| crystal | space group | case | theory | remark | result |
|---|---|---|---|---|---|
| monoclinic HfO2 | P21/c | S on O's site next to Ta on Hf's site, in its lowest form at each charge | DD-r²SCAN | not checked against measurements | relaxation volume in charge state +1 with the Fermi level at the valence band maximum -1.0 Å^3; relaxation volume in charge state +1 with the Fermi level at the conduction band minimum 0.2 Å^3; rate of change of the formation energy with equibiaxial tensile strain in (001), charge +1, Fermi level at the top of the valence band -200 meV/%; slope of defect formation energy vs. tensile strain, uniaxial stress along [100], charge +1, Fermi level at the valence band edge 49 meV/% |
| F-exchanged β-Si3N4(10-10) (initially 4.5 NH2 and 4.5 NH per nm², 4.5 NH2 per nm² replaced by F) | - | reaction NH2(surface) + 1/2 F2(g) → F(surface) + 1/2 N2(g) + H2(g), cell area 1.32 nm² | HSE06//r²SCAN+rVV10 | not checked against measurements | mean ΔE_rxn from zero up to this coverage -2.82 eV |
| a Si dangling bond (backed by three O) near the interface of SiO2 on Si(110) | - | 4.3 Å into the amorphous SiO2 from interface 2, total charge 0, reaction: Si• + NH3 → Si-NH2 + H | LC-ωPBE + transition-state theory with a kT/h prefactor | one path at one site in one model; the bonds that change differ from those named; an end point may not be fully relaxed; not checked against measurements | log10 of the backward rate constant in s⁻¹, including ZPE correction, at 125 °C 6.3; log10 of the backward rate constant in s⁻¹, including ZPE correction, at 400 °C 9.2 |
| SiH3CH3* on Ni/Si-terminated NiSi(111) bearing 1.3 pre-adsorbed N,N′-diisopropylacetamidinate (iPr-amd) ligands per nm² | - | 1.54 nm² cell, iPr-amd: N,N'-diisopropylacetamidinate | optB88-vdW//rev-vdW-DF2 | the same calculation in rev-vdW-DF2 missed its lab check on clean surfaces; an adsorbed state may be short-lived; the clean surface's cell may differ in width | ΔE_ads relative to the clean surface (positive = weaker adsorption) -0.16 eV |
| ordered Mg0.25Zn0.75Se | P-43m, no. 215 | point defect N_{Se}, ordered alloy | r²SCAN with HSE06 band edges + a polaron self-interaction correction | this method missed its lab check on levels | ZPL energy for electron capture by the 0 charge state 2.38 eV; structural relaxation energy after a defect of charge 0 captures an electron 0.76 eV; mean energy of the phonons coupled to electron capture by a center of charge 0 16 meV; S (Huang–Rhys, lower bound) for e⁻ capture at q = 0 47.0; classical electron capture barrier ΔE_b (initial charge 0) 0.85 eV; free-to-bound emission linewidth at 300 K (electron capture in charge state 0) 0.48 eV |
| scandium trialuminide (Al3Sc) | Pm-3m, no. 221 | N_{i}-Vac_{Sc} pair | RPBE + defect scattering theory | not checked against measurements | dilute-limit defect resistivity per at.% 24.3 μΩ cm per at.% |
| hexagonal gallium(III) nitride | - | point defect W_{Ga}, charge +1, spin 1, about C3v symmetry, nucleus: Ga with 4 N at 1.93 to 1.99 Å, 3.16 Å from the atom with the most spin, mean of 3 alike | DD-PBE0 on HSE06 geometries | - | C_Q(⁶⁹Ga) 16.3 MHz; Voronoi atomic spin population ρ 0.014 electrons |
| otherwise clean Si(001)(2×1) | - | reaction F* + H* → HF(g) (recombinative desorption) at neighbouring atoms of two dimers in one row (Si-F and Ge-H), simulation cell of area 2.36 nm² | r²SCAN+rVV10 | its k-points omit Γ, so the gap may be too wide; the reference surface relaxed to a lower form | E_LUMO − E_vac of the slab after reaction, with any gaseous byproduct removed -4.75 eV |
| a-In–Ga–Zn–O with cation ratio In:Ga:Zn = 1:3:6 | - | Zn atom (neighbours O at 1.93, 2.11, 2.14 and 2.48 Å; H at 1.64 Å; nearest metal Ga at 2.82 Å; 1.64 Å from the defect) at an O vacancy holding two H (charge 0; as two H on metals; the missing O was bonded to 3 In and 1 Zn; nearest metals Zn at 2.3 Å, In at 2.3 Å, In at 2.4 Å, In at 2.5 Å and In at 3.0 Å) | r²SCAN | such values missed their lab check; a learned potential made the glass | ⁶⁷Zn quadrupole coupling constant (C_Q) 39.9 MHz; asymmetry η_Q of the quadrupole coupling tensor 0.73 |
| Zn2SnO4 (P4122) with 6.25% of the Zn sites occupied by Ti (1.5×10²¹ cm⁻³) | - | periodically repeated neutral dopants, site with 6 O neighbors and point symmetry 2, r2SCAN lattice constants of the pristine host, no SOC | r²SCAN | the same calculation in HSE06 missed its lab check | computed doping-induced change in the separation of the host-like conduction and valence band edges 0.086 eV |
| a-In–Ga–Zn–O with cation ratio In:Ga:Zn = 5:1:3 | - | O atom (bonded to 1 In, 1 Ga and 1 Zn; 3.01 Å from the defect) at an O vacancy holding one H (charge -1; as H on metal; the missing O was bonded to 4 In; nearest metals In at 1.8 Å, In at 1.9 Å, In at 2.1 Å, In at 2.8 Å and Ga at 3.7 Å) | r²SCAN | such values missed their lab check; a learned potential made the glass; it may ionize in a larger cell; metals trap two of the electrons, and in HSE06 such forms are almost never as stable as charge +1 | nuclear quadrupole coupling constant C_Q of ¹⁷O -5.23 MHz; asymmetry η_Q of the quadrupole coupling tensor 0.85 |
| polar orthorhombic (Pca21) HfO2 with Na on 6.25% of the cation sites and compensating vacancies on 4.69% of the O sites | - | stress-free, one quasi-random Hf30Na2O61 cell, single domain, axis 1 the long one and 3 along the polarization as counted from fluorite | r²SCAN+rVV10 | not checked against measurements; functionals disagree widely | d33 piezoelectric coefficient 0.4 pm/V; effective piezoelectric coefficient d33,f of a clamped film along c 0.27 pm/V |
| a-In–Ga–Zn–O with cation ratio In:Ga:Zn = 1:4:1 | - | Ga atom (bonded to 4 O at 1.83 to 1.89 Å), defect-free quenched configuration #7 | r²SCAN with semicore states | such values missed their lab check; a learned potential made the glass | ⁷¹Ga quadrupolar coupling constant C_Q 8.0 MHz |
| osmium (Os) | P63/mmc, no. 194 | one carbon atom captured by a single vacancy, C in 5-fold Os coordination | r²SCAN | - | shortest C-Os interatomic distance 2.00 Å; C offset from the closest perfect-lattice Os position (a vacancy) 1.57 Å |
| the third transition state in the aqueous cleavage of the Ge-Ge bond of Ge(GeH3)(OH)2-GeH3 (a cluster model of germanium) by F⁻ | - | 2 further explicit waters, etchant at 1 mol/L, associative path; at this point: H transfer | B3LYP-D4/C-PCM | - | germanium–germanium separation along the bond to the leaving group 4.112 Å; imaginary frequency (absolute value) 1392 cm^-1 |
| GaN (wurtzite), Sr content 8.33% and Si content 8.33% of cation sites | - | stress-free, single Ga40Sr4Si4N48 special quasirandom structure, collective polarization reversal through the hexagonal-BN-like intermediate | r²SCAN+rVV10 | - | mean anion displacement between the two polarization states, relative to the cations 1.294 Å; average dynamical charge per anion along the switching path -2.97 e |
| amorphous-phase Ga2O3 | - | O atom (neighbours Ga at 1.83 Å (which has 4 O), Ga at 2.01 Å (5 O), Ga at 2.10 Å (5 O); 2.22 Å from the defect) at an O vacancy (charge +2; the missing O was bonded to 3 Ga; nearest metals Ga at 1.8 Å, Ga at 2.5 Å, Ga at 2.5 Å, Ga at 2.5 Å and Ga at 3.1 Å) | HSE06 ΔSCF on r²SCAN geometries | not checked against measurements; a learned potential made the glass; includes a lasting rearrangement of the glass; without the cell's charged background, about 0.2 eV higher per unit of positive charge | O 1s binding energy relative to the average for oxygen in the defect-free film 0.09 eV |
| gas-phase ligand-exchange TS for TiH3Cl + SiH4 → TiH4 + SiH3Cl | - | along the singlet reaction coordinate | ωB97X-D3(BJ) | - | imaginary frequency ν‡ (absolute value) 197 cm^-1; Ti–Si bond length (additional bond between the reactants) 2.60 Å; MBO(Ti–Si) for the additional bond between reactants 1 and 2 0.39; Ti–H bond length (additional bond between the reactants) 2.13 Å; MBO(Ti–H) for the additional bond between reactants 1 and 2 0.17; Hirshfeld charge of the first reactant fragment -0.07 e |
| vitreous GeSe2 | - | one CH4 molecule | r²SCAN on r²SCAN+rVV10 geometries | not checked against measurements; a learned potential made the glass; in some cells counted from a lower form of the glass | median lowest-site insertion energy E_ins (5 cells, free-gas reference, negative = bound) 0.01 eV |
| gaseous Nb(OEt) | - | name: ethoxoniobium | binary-encounter-Bethe (BEB) theory on G0W0 levels//ωB97X-D3(BJ) | not checked against measurements | k_ion (Maxwellian electrons, k_BT = 2 eV) 2e-15 m³/s; k_ion (Maxwellian electrons, k_BT = 3 eV) 9.3e-15 m³/s; k_ion (Maxwellian electrons, k_BT = 5 eV) 3.7e-14 m³/s; k_ion (Maxwellian electrons, k_BT = 10 eV) 1.4e-13 m³/s |
| Si30C10O55H30 supercell representing OSG (SiCOH) with 1 terminal methyl per 3 Si | - | reaction Si-CH3 + CH3OH → Si-OCH3 + CH4 of one molecule with one Si-CH3 bond, representative scissile bond of 1.84 Å, attacked Si center bearing 3 O and 1 C, departing C bearing 3 H and 1 Si, angled 109°, 111° and 112° from that bond | r²SCAN+rVV10 | this method missed its lab check on reaction energies; the glass is a bond-switching model | Gibbs free energy of reaction at 25 °C with the byproduct released to the gas phase and each gas at 1 bar -1.20 eV; Gibbs free energy of reaction at 400 °C with the byproduct released to the gas phase and each gas at 1 bar -1.11 eV; Gibbs free energy of reaction at 900 °C with the byproduct released to the gas phase and each gas at 1 bar -0.97 eV |
| C adatom dangling bond above a second-layer C, backed by three Si, near the SiO2/4H-SiC interface on the polar faces | - | 0.5 Å into the amorphous SiO2 from interface 1, the Si face, (0001), of 4H-SiC against SiO2, total charge +1, reaction: among the atoms of C-H + H in a bond of the channel, a step that breaks C-H, Si-C and Si-H and forms C-Si and C-H | HSE | one path at one site in one model; this method missed its lab check | E_IS relative to neutral dangling bond + H2(g) + hole at 4H-SiC VBM -2.05 eV; final-state energy referenced to the neutral dangling bond on its own, gaseous H2 and a hole at the valence-band top of 4H-SiC -4.55 eV |
| (111) surface of brookite (Pbca) TiO2 | - | a the long axis, H2O chemical potential -1.0 eV versus a free molecule at 0 K, lowest-energy termination among those found | r²SCAN+rVV10 | this method missed its lab check | surface energy 0.93 J/m^2 |
| polar orthorhombic Hf0.5Zr0.5O2 (space group 29) with cation-site Sc at 12.5% and compensating O vacancies on 3.12% of the O sublattice | - | biaxially strained (+2%) (001) film, single Hf14Zr14Sc4O62 SQS, coherent polarization reversal by exchange of the polar and nonpolar spacer layers | HSE06 on r²SCAN+rVV10 geometries | not checked against measurements | ferroelectric switching energy barrier 22.3 meV per formula unit |